First-principles data

[r²SCAN+SOC] GeMnV [Pnma, orthorhombic]: MCA constant = 0.35 MJ/m³, E_MAE = 0.047 meV per magnetic atom, anisotropy field = 1.6 T, magnetic hardness parameter κ = 1.21, theoretical limit of the magnetic energy product (BH)_max = 60 kJ/m³
[r²SCAN+rVV10] Ba3Pt2Sb4 [C2/m, monoclinic]: EFG tensor eigenvalue Vzz for Pt = 21.8 ×10²¹ V/m², Pt quadrupolar asymmetry parameter ηQ = 0.81
[r²SCAN+U] AsBaMnO6 [P312, trigonal]: root mean square atomic displacement (Ba, ∥ c, 298 K) = 0.079 angstrom, rms vibrational amplitude of barium in a direction perpendicular to c at 298 K = 0.104 angstrom, root mean square atomic displacement (Mn, ∥ c, 298 K) = 0.083 angstrom, rms vibrational amplitude of manganese in a direction perpendicular to c at 298 K = 0.074 angstrom, root mean square atomic displacement (As, ∥ c, 298 K) = 0.086 angstrom, rms vibrational amplitude of arsenic in a direction perpendicular to c at 298 K = 0.074 angstrom
[HSE06+SOC] TlScS2 [P63/mmc], holes: maximum S²σ/τ at 900 K = 16 ×10¹⁰ W/(m K² s)